First-principles data

With HSE06-D3(BJ)//r2SCAN+rVV10, we obtain for the reaction O-H* + HfCl4 → O-HfCl3* + HCl at a full inhibitor layer of phenylphosphonic acid (bound by PhPO3H2 + OH* → PC6H5O3* + H* + H2O; 3.3 per nm²) on amorphous HfO$_2$ with 6.7 OH/nm² (surface cell area 1.19 nm²) (remark: not checked against measurements; an unconfirmed saddle; one patch of a glass that a learned potential made) a TS energy relative to separated reactants of -0.15 eV, a ΔE‡ (from the adsorbed state) of 1.07 eV and a TS energy on the inhibited surface relative to that on the uninhibited surface, each at its best site of 1.62 eV.
Calculations on the reaction C2H5S* → C2H4 + S* + H* at a full inhibitor layer of diethyl sulfide (bound by Et2S → C2H5S* + C2H5*; 2.2 per nm²) on pristine (100) surface of TiN (surface cell area 1.78 nm²) with transition-state theory on rev-vdW-DF2//r2SCAN+rVV10 (remark: r2SCAN+rVV10 missed its lab check on layers' densities and losses; with estimated vibrations) yield a log10 of net reaction events per site per second at 150 °C, disregarding competing reactions of -8.6, a log10 of net reaction events per site per second at 250 °C, disregarding competing reactions of -4.3, a log10 of net reaction events per site per second at 350 °C, disregarding competing reactions of -1.5 and a log10 of net reaction events per site per second at 450 °C, disregarding competing reactions of 0.6.